First-principles data

Task: estimate the PBEsol result for a (100)-oriented OsSbSe surface (space group P2$_1$/c, no. 14) (11.7-Å-thick slab).
Answer: electron affinity 4.60 eV

Q: What does LDA give for Se substituting for I in paraelectric SbSI (space group Pnma) (1 in 8)?
A: The net spin moment of the cell is 0.942 μB and the largest spin moment on one atom is 0.469 μB.

Q: What does r2SCAN+rVV10 give for a neutral nickel-site vacancy (site 2 of 2) in MgNiO$_2$ (space group C2/m, no. 12) (calculated in a cell of 24 atoms)?
A: The net spin moment of the cell is 8 μB and the largest spin moment on one atom is 1.627 μB.

Q: What does LDA give for WMoTe4 (space group Pmn21) (remark: doubtful: it includes the strain energy of another functional's geometry)?
A: The formation energy is -0.19 eV per atom.

Q: What does PBEsol give for In$_3$N$_4$Y (space group R$\bar{3}$m, no. 166)?
A: The lattice constant a is 3.352 Å, the lattice constant c is 32.04 Å, the density is 7.822 g/cm³, the mean distance to the nearest neighbour is 2.349 Å and the mean distance from In to its 6 nearest neighbours is 2.347 Å.

Task: estimate the PBEsol result for a (11$\bar{2}$0)-oriented rhombohedral Sb surface (space group R$\bar{3}$m, no. 166) (15.1-Å-thick slab).
Answer: calculated band gap 0.00 eV
Measurements on bulk Sb (amorphous) find a band gap of 0.1 eV.

Q: What does PBEsol give for an yttrium-on-zirconium substitution (site 2 of 2) in ordered Hf$_{0.25}$Zr$_{0.75}$O$_2$ (space group P$\bar{4}$m2, no. 115) (sublattice concentration 1/12)?
A: The lattice constant a is 3.597 Å, the lattice constant c is 10.33 Å, the mean distance from the doped site to its 4 nearest neighbours is 2.245 Å and the change in volume per atom is 0.927 %.

Task: estimate the optB88-vdW result for I substituting for S (site 2 of 2) in Hf2SSeTe2 (space group Cm) (1 in 4).
Answer: density of states within about 0.4 eV of the Fermi level 0.217 states/eV per atom

Task: estimate the LDA result for a (11$\bar{2}$0)-oriented ordered GaP$_{0.4}$As$_{0.6}$ surface (space group R3m, no. 160) (8.0-Å-thick slab).
Answer: electron affinity 4.12 eV

Task: estimate the SevenNet-l3i5 (machine-learned potential) result for Si2Te3S (space group C2).
Answer: bulk modulus 15 GPa

Q: What does LDA give for neutral fluorine at an interstitial site in MoS$_2$Se$_2$Ti (space group P3m1, no. 156) (24-atom cell, μ$_i$ = μ$_i$(pure element)) (remark: doubtful: it includes the strain energy of another functional's geometry)?
A: The formation energy is -2.88 eV.

Task: estimate the PBE+D3(BJ) result for a two-dimensional crystal of I$_2$Pb (space group P6$_3$mc, no. 186) (number of layers: 1).
Answer: electron affinity 3.75 eV

Task: estimate the WC result for an antimony-on-niobium substitution (next to 6 N) in CN$_2$Nb$_3$ (space group P$\bar{6}$m2, no. 187) (sublattice concentration 1/12).
Answer: density of states within about 0.4 eV of the Fermi level 0.384 states/eV per atom

Task: estimate the PBE result for the (111) surface of PbF2 (space group Fm-3m) (13.8 Å film).
Answer: ionization energy 6.69 eV

Q: What does r2SCAN+rVV10 give for the (001) surface of Mo (space group Im-3m) (7.8 Å film) (remark: doubtful: it includes the strain energy of another functional's geometry)?
A: The surface energy is 3.96 J/m².
Measurements on Mo (Im-3m) find a mean surface energy of 1.96 J/m² (at melting point).

Q: What does PBEsol give for a neutral Al vacancy in AlIn3P2As2 (space group Pm) (32-atom cell, from the pure elements)?
A: The formation energy is 4.35 eV.